Relaxed structures from a DFT study of PtAl2 (Fm-3m); fluorite-type structure, in tension along [211]

They can include metastable forms, forms that only their symmetry keeps from distorting, and reference structures, such as a clean host or a free molecule. Many lattices were held, and may come from another functional.

The crystal (PtAl2), relaxed in r2SCAN with its tensile strain held at 1% and its other strains free:
{"group": "C2/m", "cell": {"a": 7.221, "b": 4.154, "c": 4.172, "beta": 124.65}, "sites": [["Al", "4i", 0.2494, 0, 0.7471], ["Pt", "2a", 0, 0, 0]]}

The crystal (PtAl2), relaxed in r2SCAN with its tensile strain held at 2.5% and its other strains free:
{"group": "C2/m", "cell": {"a": 7.217, "b": 4.125, "c": 4.177, "beta": 123.78}, "sites": [["Al", "4i", 0.2481, 0, 0.7428], ["Pt", "2a", 0, 0, 0]]}

The crystal (PtAl2), relaxed in r2SCAN with its tensile strain held at 5% and its other strains free:
{"group": "C2/m", "cell": {"a": 7.235, "b": 4.065, "c": 4.197, "beta": 122.5}, "sites": [["Al", "4i", 0.2451, 0, 0.7363], ["Pt", "2a", 0, 0, 0]]}

The crystal (PtAl2), relaxed in r2SCAN with its tensile strain held at 7.5% and its other strains free:
{"group": "C2/m", "cell": {"a": 7.327, "b": 3.948, "c": 4.239, "beta": 121.68}, "sites": [["Al", "4i", 0.2378, 0, 0.7284], ["Pt", "2a", 0, 0, 0]]}

The crystal (PtAl2), relaxed in r2SCAN with its tensile strain held at 10% and its other strains free:
{"group": "C2/m", "cell": {"a": 7.759, "b": 3.578, "c": 4.318, "beta": 122.31}, "sites": [["Al", "4i", 0.217, 0, 0.7146], ["Pt", "2a", 0, 0, 0]]}

The crystal (PtAl2), relaxed in r2SCAN with its tensile strain held at 6.25% and its other strains free:
{"group": "C2/m", "cell": {"a": 7.274, "b": 4.013, "c": 4.214, "beta": 122.03}, "sites": [["Al", "4i", 0.2419, 0, 0.7325], ["Pt", "2a", 0, 0, 0]]}

The crystal (PtAl2), relaxed in r2SCAN with its tensile strain held at 8.75% and its other strains free:
{"group": "C2/m", "cell": {"a": 7.435, "b": 3.851, "c": 4.264, "beta": 121.51}, "sites": [["Al", "4i", 0.2318, 0, 0.7241], ["Pt", "2a", 0, 0, 0]]}

The crystal (PtAl2), relaxed in r2SCAN with its tensile strain held at 8.12% and its other strains free:
{"group": "C2/m", "cell": {"a": 7.364, "b": 3.912, "c": 4.248, "beta": 121.51}, "sites": [["Al", "4i", 0.2355, 0, 0.7265], ["Pt", "2a", 0, 0, 0]]}

The crystal (PtAl2), relaxed in PBEsol with its tensile strain held at 1% and its other strains free:
{"group": "C2/m", "cell": {"a": 7.217, "b": 4.151, "c": 4.17, "beta": 124.65}, "sites": [["Al", "4i", 0.2494, 0, 0.7471], ["Pt", "2a", 0, 0, 0]]}

The crystal (PtAl2), relaxed in PBEsol with its tensile strain held at 2.5% and its other strains free:
{"group": "C2/m", "cell": {"a": 7.212, "b": 4.122, "c": 4.176, "beta": 123.79}, "sites": [["Al", "4i", 0.2481, 0, 0.7426], ["Pt", "2a", 0, 0, 0]]}

The crystal (PtAl2), relaxed in PBEsol with its tensile strain held at 5% and its other strains free:
{"group": "C2/m", "cell": {"a": 7.234, "b": 4.06, "c": 4.195, "beta": 122.5}, "sites": [["Al", "4i", 0.2449, 0, 0.7361], ["Pt", "2a", 0, 0, 0]]}

The crystal (PtAl2), relaxed in PBEsol with its tensile strain held at 10% and its other strains free:
{"group": "C2/m", "cell": {"a": 7.804, "b": 3.522, "c": 4.329, "beta": 122.58}, "sites": [["Al", "4i", 0.2145, 0, 0.7128], ["Pt", "2a", 0, 0, 0]]}

The crystal (PtAl2), relaxed in PBEsol with its tensile strain held at 6.25% and its other strains free:
{"group": "C2/m", "cell": {"a": 7.274, "b": 4.006, "c": 4.213, "beta": 122.05}, "sites": [["Al", "4i", 0.2417, 0, 0.7323], ["Pt", "2a", 0, 0, 0]]}

The crystal (PtAl2), relaxed in PBEsol with its tensile strain held at 8.75% and its other strains free:
{"group": "C2/m", "cell": {"a": 7.745, "b": 3.596, "c": 4.312, "beta": 122.96}, "sites": [["Al", "4i", 0.2177, 0, 0.7161], ["Pt", "2a", 0, 0, 0]]}

The crystal (PtAl2), relaxed in PBEsol with its tensile strain held at 8.43% and its other strains free:
{"group": "C2/m", "cell": {"a": 7.437, "b": 3.843, "c": 4.263, "beta": 121.72}, "sites": [["Al", "4i", 0.2316, 0, 0.7243], ["Pt", "2a", 0, 0, 0]]}

The crystal (PtAl2), relaxed in PBEsol with its tensile strain held at 8.12% and its other strains free:
{"group": "C2/m", "cell": {"a": 7.391, "b": 3.884, "c": 4.252, "beta": 121.66}, "sites": [["Al", "4i", 0.234, 0, 0.7258], ["Pt", "2a", 0, 0, 0]]}

The crystal (PtAl2), relaxed in PBEsol with its tensile strain held at 7.5% and its other strains free:
{"group": "C2/m", "cell": {"a": 7.332, "b": 3.939, "c": 4.237, "beta": 121.71}, "sites": [["Al", "4i", 0.2373, 0, 0.7281], ["Pt", "2a", 0, 0, 0]]}

The crystal (PtAl2), relaxed in RPBE with its tensile strain held at 1% and its other strains free:
{"group": "C2/m", "cell": {"a": 7.318, "b": 4.208, "c": 4.226, "beta": 124.65}, "sites": [["Al", "4i", 0.2494, 0, 0.7472], ["Pt", "2a", 0, 0, 0]]}

The crystal (PtAl2), relaxed in RPBE with its tensile strain held at 2.5% and its other strains free:
{"group": "C2/m", "cell": {"a": 7.316, "b": 4.178, "c": 4.232, "beta": 123.78}, "sites": [["Al", "4i", 0.248, 0, 0.7427], ["Pt", "2a", 0, 0, 0]]}

The crystal (PtAl2), relaxed in RPBE with its tensile strain held at 5% and its other strains free:
{"group": "C2/m", "cell": {"a": 7.341, "b": 4.116, "c": 4.249, "beta": 122.49}, "sites": [["Al", "4i", 0.245, 0, 0.7362], ["Pt", "2a", 0, 0, 0]]}

The crystal (PtAl2), relaxed in RPBE with its tensile strain held at 7.5% and its other strains free:
{"group": "C2/m", "cell": {"a": 7.437, "b": 3.999, "c": 4.289, "beta": 121.66}, "sites": [["Al", "4i", 0.2375, 0, 0.7283], ["Pt", "2a", 0, 0, 0]]}

The crystal (PtAl2), relaxed in RPBE with its tensile strain held at 10% and its other strains free:
{"group": "C2/m", "cell": {"a": 7.858, "b": 3.623, "c": 4.372, "beta": 122.27}, "sites": [["Al", "4i", 0.2167, 0, 0.7143], ["Pt", "2a", 0, 0, 0]]}

The crystal (PtAl2), relaxed in RPBE with its tensile strain held at 6.25% and its other strains free:
{"group": "C2/m", "cell": {"a": 7.381, "b": 4.063, "c": 4.266, "beta": 122.02}, "sites": [["Al", "4i", 0.2417, 0, 0.7324], ["Pt", "2a", 0, 0, 0]]}

The crystal (PtAl2), relaxed in RPBE with its tensile strain held at 8.75% and its other strains free:
{"group": "C2/m", "cell": {"a": 7.56, "b": 3.885, "c": 4.318, "beta": 121.57}, "sites": [["Al", "4i", 0.2307, 0, 0.7235], ["Pt", "2a", 0, 0, 0]]}

The crystal (PtAl2), relaxed in RPBE with its tensile strain held at 7.85% and its other strains free:
{"group": "C2/m", "cell": {"a": 7.461, "b": 3.975, "c": 4.294, "beta": 121.57}, "sites": [["Al", "4i", 0.2361, 0, 0.7272], ["Pt", "2a", 0, 0, 0]]}
